Computed values

DFT (LDA) gives Mo3ReS8 in Pmm2 a density of states within about 0.4 eV of the Fermi energy of 0.278 states/eV per atom.